DFT results

Crystal & System & Theory & Remark & Stable charge state q for E$_{F}$ = E$_{V}$ (Si) [e] & Thermodynamically stable charge state for E$_{F}$ at the Si CBM [e] \\
\hline
Si dangling bond with three O back-bonds plus an added S atom near the interface between SiO$_{2}$ and Si(110) & 4.3 Å from interface 2 on the amorphous SiO$_{2}$ side & r2SCAN & one site in one model; shallow levels aren't counted; a lower structure may be missing & 0.00 & -1 \\
interstitial H near the interface of ZrO$_{2}$/SiO$_{2}$ on Si(001) & depth 4.9 Å in the amorphous ZrO$_{2}$, from interface 2 (the first interface between SiO$_{2}$ and ZrO$_{2}$), 1 O neighbours in charge state +1, 3 Zr in charge state -1 & HISS & one site in one model; shallow levels aren't counted & 1 & -1 \\
Cl-decorated O vacancy close to the interface of Si$_{4}$O$_{5}$N$_{2}$ on Si(001) & 0.3 Å from interface 1 on the amorphous Si$_{4}$O$_{5}$N$_{2}$ side & TASK & one site in one model; shallow levels aren't counted; the passivant doesn't stay bonded at the defect; its depth differs with its charge & 1 & -1 \\
H_i close to the Si(001)–HfSiO$_{4}$ boundary & 7.6 Å on the a-HfSiO$_{4}$ side of interface 2, the lower (001) face of Si, +1 state bonded to 1 O, -1 state bonded to 1 Si & HISS & one site in one model; shallow levels aren't counted & 1 & -1 \\
a Si vacancy near the interface of Hf0.5Zr0.5O2/SiO2 on Si(001) & 7.2 Å into the Si from interface 1, the upper (001) face of Si against SiO2, at a site bonded to 4 Si & r2SCAN & one site in one model; shallow levels aren't counted; a nearby site is lower; a lower state of another sort isn't counted; the defect moves or rebonds away from this site & 1 & -2 \\
As-substituted Si dangling-bond site (two Si and one O back-bonds) near the HfO$_{2}$/Si(001) interface & depth 0.5 Å in the Si, upper (001) face against HfO$_{2}$, interface 1 & TASK & one site in one model; shallow levels aren't counted & 0.00 & -2 \\
vacant Si site near the boundary between Si$_{3}$N$_{4}$ and a Si(111) substrate & 0.7 Å inside Si, measured from interface 1, 1 N + 3 Si bonded & HSE06 & one site in one model; shallow levels aren't counted; a nearby site is lower; a lower state of another sort isn't counted; the defect moves or rebonds away from this site; includes a wider rearrangement of the stack & 2 & -1 \\
vacant Si site near the boundary between Al$_{2}$O$_{3}$ and a Si(001) substrate & 4.6 Å into the Si from interface 2, the lower (001) face of Si against Al2O3, at a site bonded to 4 Si & r2SCAN & one site in one model; shallow levels aren't counted; a nearby site is lower; a lower state of another sort isn't counted & 0.00 & -2 \\